Relaxed structures from a DFT study of the reaction Si3H8* → SiH3SiH2* + SiH3* on Si-terminated NbSi2(10-12) precovered with 5.2 I per nm²

They can include metastable forms and reference structures, such as a clean host or a free molecule. Learned potentials proposed many of the starting structures, and made any amorphous part.

A slab (I8Nb27Si60), relaxed in rev-vdW-DF2 with the first 45 atoms held:
95
Lattice="14.3393 0 0 -4.658 10.7008 0 0 0 27.5" pbc="T T F"
Si 10.837 1.617 6
Si 6.56 2.243 6.037
Si -0.275 5.184 6
Si 9.787 5.81 6.037
Si 2.952 8.751 6
Si -1.325 9.377 6.037
Si 13.782 0.504 6.487
Si 2.67 4.071 6.487
Si 5.897 7.638 6.487
Nb 8.364 0.541 6.881
Si 4.105 1.081 6.863
Nb 11.592 4.108 6.881
Si 7.332 4.648 6.863
Nb 0.479 7.674 6.881
Si 10.559 8.215 6.863
Nb 0.284 2.986 7.313
Nb 3.511 6.553 7.313
Nb 6.738 10.12 7.313
Nb 1.702 0.082 7.744
Nb 4.929 3.648 7.744
Nb 8.156 7.215 7.744
Si 9.119 3.031 7.763
Si -1.993 6.598 7.763
Si 1.234 10.165 7.763
Si 12.238 1.901 8.138
Si 1.126 5.468 8.138
Si 4.353 9.035 8.138
Si 6.803 2.023 8.588
Si 2.526 2.649 8.626
Si 10.03 5.59 8.588
Si 5.753 6.216 8.626
Si -1.082 9.157 8.588
Si 8.981 9.783 8.626
Si 9.748 0.911 9.076
Si -1.364 4.478 9.076
Si 1.863 8.045 9.076
Nb 4.331 0.947 9.47
Si 0.071 1.487 9.451
Nb 7.558 4.514 9.47
Si 3.298 5.054 9.451
Nb 10.785 8.081 9.47
Si 6.525 8.621 9.451
Nb 10.589 3.393 9.901
Nb -0.523 6.96 9.901
Nb 2.704 10.526 9.901
Nb 12.012 0.502 10.288
Si 5.098 3.433 10.322
Nb 0.896 4.062 10.281
Si 8.32 7 10.326
Nb 4.13 7.639 10.285
Si -2.789 10.568 10.323
Si 8.225 2.299 10.703
Si 11.448 5.863 10.706
Si 0.341 9.425 10.708
Si 12.837 3.067 11.147
Si 1.719 6.617 11.124
Si 4.954 10.205 11.149
Si 2.687 2.413 11.24
Si 5.912 5.977 11.238
Si 9.142 9.545 11.24
Si 5.74 1.309 11.743
Si 8.962 4.877 11.749
Si -2.16 8.446 11.743
Nb 0.277 1.388 11.993
Nb 3.505 4.947 11.999
Nb 6.73 8.522 11.992
Si 10.473 1.857 12.175
Si -0.63 5.428 12.18
Si 2.605 8.996 12.184
Nb 3.351 0.209 12.438
Nb 6.58 3.772 12.434
Nb 9.801 7.341 12.441
Nb 8.007 0.817 12.838
Nb 11.231 4.378 12.841
Si 12.274 0.363 12.909
Si 1.135 3.885 12.91
Si 4.413 7.508 12.907
Nb 0.1 7.963 12.867
Si 4.231 2.747 13.101
Si 7.435 6.319 13.112
Si -3.669 9.894 13.111
Si 8.91 3.119 13.514
Si 2.06 6.454 13.527
Si -2.207 6.672 13.516
Si 1.031 10.263 13.514
Si -1.142 2.855 13.734
Si 5.369 10.051 13.734
I 3.169 1.521 15.117
I 6.357 5.073 15.126
I 9.606 8.659 15.11
I 6.943 0.472 15.56
I 10.153 4.029 15.559
I -0.985 7.6 15.59
I -0.681 2.253 16.174
I 5.788 9.405 16.169
